Q: What does HSEsol give for tetragonal ordered Hf0.5Zr0.5RuSb (space group P-4m2) (-1.2% uniaxial strain along [110])?
A: The mean atomic volume is 20 A^3/atom.